Within HSE06, a (10-10)-oriented surface of Ba-In-Sn compound Ba$_2$In$_6$Sn [P-3m1, no. 164] (11.7 Å thin film) is found to have a calculated VBM–CBM gap of 0.00 eV.

A (001) film of Sc2NiAl4Si2 (about 9 Å thick (on the ordered crystal's own axes), with Mg for the outermost Sc) was studied in PBEsol+DMFT, where its calculated VBM–CBM gap equals 0.00 eV.

A neutral Bi$_{Ca}$ center in Ca-Ga-Bi compound Ca$_2$GaBi$_4$ [I4/mmm, no. 139] (supercell of 28 atoms) was studied in HISS, where its N(E) within ~0.4 eV of E$_F$ equals 0.344 states/eV per atom.

A neutral In$_{Ga}$ center (site 1 of 2) in In$_3$Ga$_2$P$_4$As [Cm, no. 8] (supercell of 30 atoms) was studied in r²SCAN, where its average nearest-neighbor outward relaxation at the defect site equals 0.144 angstrom and its greatest distance moved by any host atom equals 0.151 angstrom.

Within r²SCAN, the (100) surface of Ti2Al [Pnma] (10.2 Å film) is found to have a γ$_{surf}$ of 2.12 J m-2.

Within PBEsol, silver mercury sulfide (AgHgS) [C2/m, no. 12] (remark: doubtful: it relaxed to a cell whose proportions differ from the given one's by over 8%) is found to have a bulk modulus B$_0$ of 30 GPa.

Within MACE-MPA-0 (machine-learned potential), a neutral B$_{Co}$ center in scandium cobalt boride (Sc$_2$Co$_6$B) [Fm-3m, no. 225] (36 atoms per supercell, pure elements as reference) is found to have an energy of formation of -0.26 eV.

Within PBEsol, a (010)-oriented surface of Cd$_3$Se$_2$Te [Imm2, no. 44] (6.6 Å thin film) is found to have a valence band maximum below the vacuum level of 5.28 eV.

A Cd$_{In}$ center (site 2 of 2) in scandium indium aluminum nitride (Sc$_3$In$_2$Al$_3$N$_8$) [R3m, no. 160] (25% Cd doping) was studied in r2SCAN+D3(BJ) (remark: doubtful), where its net μ$_{spin}$ per cell equals 0.430 Bohr magnetons and its maximum site-projected spin moment equals 0.409 Bohr magnetons.

Within PET-OMat-S (machine-learned potential), the Ni-Cu-Sn compound Ni$_2$CuSn$_4$ [R-3m, no. 166] (remark: without LO-TO splitting) is found to have a maximum zone-center phonon frequency (no LO-TO splitting) of 219 cm⁻¹.

Within HISS, a neutral O$_{i}$ center in SrInB$_2$O$_6$ [R-3, no. 148] (supercell of 40 atoms) is found to have a N(E) within ~0.4 eV of E$_F$ of 0.326 states/eV per atom.

Within HSE06, the Mn-Fe-Co compound MnFe$_2$Co$_3$ [P4/mmm, no. 123] (remark: doubtful: it includes the strain energy of another functional's geometry) is found to have a formation enthalpy of -0.33 eV atom⁻¹.